First-principles data

When Co1 Pt2 W1(100) surface (I4/mmm, no. 139) (5.7 Å film) is calculated with r2SCAN+rVV10, the magnetization M is 0.50 μB/atom.

When a neutral O interstitial in calcite-type iron borate (40-atom cell) is calculated with DFT (PBEsol), the maximum host-atom displacement is 0.729 Å.

When neutral antisite Pd on the Sb sublattice in Pd2 Sb1 Te3 (P-3, no. 147) (36-atom cell) is calculated with r2SCAN meta-GGA, the average nearest-neighbor outward relaxation at the defect site is -0.066 Å and the maximum host-atom displacement is 0.191 Å.

We ran rVV10 on Bi1 Cl4 Sb3 Se4 (Cm, no. 8) and found that its formation energy from the elements is -0.64 eV per atom.

We ran r2SCAN+SOC on Cu3 Se2 Tl1(110) surface (C2/m, no. 12) (11.1 Å film) (remark: doubtful: it includes the strain energy of another functional's geometry) and found that its γ_surf is 0.33 J/m2.

We ran PET-OMat-S (machine-learned potential) on Pt1 Sb1 Se1 (P3m1, no. 156) and found that its K_0 is 73 GPa.

We ran HSE06 hybrid DFT on a Cu-on-Cd substitution (site 2 of 2) in Cd2 Se5 Zn3 (R3m, no. 160) (1 in 6) and found that its computed largest E_g near the Fermi energy is 1.571 eV and its computed HOMO-LUMO gap is 0.000 eV.

We ran r2SCAN meta-GGA on neutral antisite Cu on the Ge sublattice (site 1 of 3) in Al1 Ca2 Cu3 Ge4 (P-4m2, no. 115) (30-atom cell) and found that its density of states N(E) averaged over approximately E_F ± 0.4 eV is 0.263 states/eV per atom.

When a two-dimensional structure of Hf1 S1 Se1 (C2/m, no. 12) (1 layer) is calculated with r2SCAN meta-GGA, the hole effective mass m_h* harmonically averaged over directions is 0.208 m₀.

When Au1 Co2 Zr2(101) surface (P4/mbm, no. 127) (10.3 Å film) is calculated with HSE06 hybrid DFT, the computed E_g is 0.00 eV.

We ran DFT (PBEsol) on a N-on-B substitution in AlB2-type plutonium diboride (1 in 24) (remark: not the ground state) and found that its unit-cell parameter a is 3.077 Å, its unit-cell parameter c is 3.989 Å, its mean dopant-site bond length (CN = 3) is 1.664 Å and its atomic volume change ΔΩ/Ω_0 is -1.200 %.

When Ag2 Sc1 Zn1(001) surface (Cmcm, no. 63) (6.9 Å film) is calculated with DFT-LDA, the workfunction is 3.84 eV.